DFT results

Crystal & System & Method & Remark & Result \\
\hline
non-crystalline In-Ga oxide of metal composition In:Ga = 1:5 & Ga atom (neighbours O at 1.86, 1.91, 2.02 and 2.07 Å; nearest metal Ga at 2.82 Å; 1.81 Å from the defect) with the most spin in its sphere at an O vacancy with one H 3.3 Å away (charge 0; as H on metal; the missing O was bonded to 3 Ga; the metals nearest to the vacant site are Ga at 1.4 Å, Ga at 1.8 Å, Ga at 2.2 Å, Ga at 3.2 Å and Ga at 3.6 Å) & DFT-r2SCAN & a learned potential made the glass; this form is never the stable one in HSE06 & net s spin on the atom (in its PAW sphere) 0.092 electrons; net p spin on the atom (in its PAW sphere) 0.095 electrons; net d spin on the atom (in its PAW sphere) 0.013 electrons \\
non-crystalline Ga-Zn oxide of metal composition Ga:Zn = 2:1 & Zn atom (neighbours O at 2.04, 2.06, 2.09, 2.16 and 2.19 Å; nearest metal Ga at 2.93 Å; 5.68 Å from the defect) at an O vacancy holding one H (charge 0; as H on metal; the missing O was bonded to 2 Ga and 1 Zn; nearest metals Ga at 1.8 Å, Ga at 2.0 Å, Zn at 2.4 Å, Ga at 3.6 Å and Ga at 3.6 Å) & LAK on r²SCAN geometries & a learned potential made the glass; it may ionize in a larger cell; this form is never the stable one in HSE06 & net s spin on the atom (in its PAW sphere) 0.008 electrons; net p spin on the atom (in its PAW sphere) 0.003 electrons; net d spin on the atom (in its PAW sphere) 0.002 electrons \\
amorphous Ga2O3 & Ga atom (neighbours O at 1.85, 1.89, 1.90, 1.91 and 2.12 Å; nearest metal Ga at 2.85 Å; 4.37 Å from the defect) at an O vacancy holding one H (charge 0; as H on metal; the missing O was bonded to 3 Ga; nearest metals Ga at 1.5 Å, Ga at 1.7 Å, Ga at 2.7 Å, Ga at 2.8 Å and Ga at 3.4 Å) & DFT-r2SCAN & a learned potential made the glass; this form is never the stable one in HSE06 & net s spin on the atom (in its PAW sphere) 0.003 electrons; net p spin on the atom (in its PAW sphere) 0.004 electrons; net d spin on the atom (in its PAW sphere) 0.001 electrons \\
a-InGaZnO4 cooled at a rate of 270 × 10¹² K/s & O atom (neighbours Ga at 1.86 Å (which has 4 O), In at 2.11 Å (3 O), In at 2.22 Å (5 O); 4.03 Å from the defect) at an O vacancy holding one H (charge 0; as H on metal; the missing O was bonded to 2 In and 1 Ga; nearest metals In at 2.0 Å, In at 2.1 Å, Ga at 2.2 Å, Ga at 3.4 Å and In at 3.5 Å) & HSE06 on r²SCAN geometries & a learned potential made the glass; the structure isn't a minimum in HSE06; this form is never the stable one in HSE06 & net s spin on the atom (in its PAW sphere) 0.004 electrons; net p spin on the atom (in its PAW sphere) 0.045 electrons \\
amorphous In-Ga-Zn oxide (In:Ga:Zn = 1:1:2) & Ga atom (neighbours O at 1.82, 1.83 and 1.84 Å; nearest metal Zn at 2.82 Å; 1.81 Å from the defect) with the most spin in its sphere at an O vacancy with one H 3.4 Å away (charge 0; as H on metal; the missing O was bonded to 1 Ga and 3 Zn; the metals nearest to the vacant site are Zn at 1.8 Å, Ga at 1.8 Å, Zn at 2.9 Å, Zn at 3.4 Å and Zn at 3.4 Å) & LAK on r²SCAN geometries & a learned potential made the glass; this form is never the stable one in HSE06 & net s spin on the atom (in its PAW sphere) 0.049 electrons; net p spin on the atom (in its PAW sphere) 0.077 electrons; net d spin on the atom (in its PAW sphere) 0.014 electrons \\
amorphous mixed oxide of indium, gallium and zinc in the atomic proportions 2:1:3 & O atom (neighbours Zn at 1.96 Å (which has 3 O), Zn at 2.01 Å (4 O), In at 2.21 Å (5 O), In at 2.23 Å (5 O); 3.14 Å from the defect) at an O vacancy with one H 3.5 Å away (charge 0; as H on metal; the missing O was bonded to 1 Ga and 3 Zn; the metals nearest to the vacant site are Zn at 1.6 Å, Zn at 2.0 Å, Zn at 2.0 Å, Zn at 2.2 Å and Zn at 3.2 Å) & LAK on r²SCAN geometries & a learned potential made the glass; this form is never the stable one in HSE06 & net s spin on the atom (in its PAW sphere) 0.005 electrons; net p spin on the atom (in its PAW sphere) 0.049 electrons \\
amorphous mixed oxide of indium, gallium and zinc in the atomic proportions 3:1:1 & In atom (neighbours O at 2.10, 2.15, 2.16, 2.20, 2.25 and 2.32 Å; nearest metal In at 3.14 Å; 4.61 Å from the defect) at an O vacancy holding one H (charge 0; as H on metal; the missing O was bonded to 1 In and 3 Zn; nearest metals Zn at 2.0 Å, Zn at 2.0 Å, In at 2.2 Å, Zn at 2.8 Å and In at 3.0 Å) & HSE06 on r²SCAN geometries & a learned potential made the glass; it may ionize in a larger cell; this form is never the stable one in HSE06 & net s spin on the atom (in its PAW sphere) 0.003 electrons; net p spin on the atom (in its PAW sphere) 0.002 electrons; net d spin on the atom (in its PAW sphere) 0.002 electrons \\
non-crystalline Ga-Zn oxide of metal composition Ga:Zn = 1:2 & Zn atom (neighbours O at 1.90 and 1.93 Å; nearest metal Zn at 2.59 Å; 2.83 Å from the defect) at an O vacancy holding one H (charge 0; as H on metal; the missing O was bonded to 1 Ga and 3 Zn; nearest metals Ga at 2.0 Å, Zn at 2.0 Å, Zn at 2.5 Å, Zn at 2.5 Å and Zn at 2.8 Å) & HSE06 on r²SCAN geometries & a learned potential made the glass; this form is never the stable one in HSE06 & net s spin on the atom (in its PAW sphere) 0.085 electrons; net p spin on the atom (in its PAW sphere) 0.059 electrons; net d spin on the atom (in its PAW sphere) 0.007 electrons \\